When silver(I) carbonate (P2$_1$/m) (pressurized to 8 GPa) is calculated with PBEsol, the θ$_D$ from elastic constants is 284.8 K.